Computed values

MgZnO2 in space group Pmc2₁ doped to 1.3×10²¹ cm⁻³ with Al on the Zn sublattice (6.25% of sites), ordered-alloy model without spin-orbit coupling, periodic arrangement of neutral dopant atoms, undoped bulk r2SCAN cell dimensions by TASK on r2SCAN geometries (remark: the same calculation in HSE06 missed its lab check) → rigid-band blue shift of the absorption edge of the undoped host at the same electron density 1.032 eV, optical effective mass for the same electron doping modeled by a rigid Fermi-level shift in the undoped host 0.515 m_e, unscreened plasma energy of the undoped host in the rigid-band approximation at the same electron concentration 1.88 eV